{"compound": "the reaction CH3F* → CH3* + F* on Ru(0001)", "method": "harmonic transition-state theory on RPBE//rev-vdW-DF2", "remark": "the reactant is unbound in this method, so this means little", "log10 of the rate constant of the forward reaction in s⁻¹ at 200 °C": -3.1, "log10 of the rate constant of the forward reaction in s⁻¹ at 300 °C": -0.5, "log10 of the rate constant of the forward reaction in s⁻¹ at 400 °C": 1.3}
{"compound": "decomposition of surface-bound MoO(OH) to surface-bound MoO2 and hydrogen adatom on Mo(111)", "method": "harmonic transition-state theory on RPBE//rev-vdW-DF2", "log10 of the rate constant of the forward reaction in s⁻¹ at 200 °C": 6.5, "log10 of the rate constant of the forward reaction in s⁻¹ at 300 °C": 7.7, "log10 of the rate constant of the forward reaction in s⁻¹ at 400 °C": 8.5, "log10 of the backward rate constant in site⁻¹ s⁻¹ at 300 °C and unit coverages": 1.8}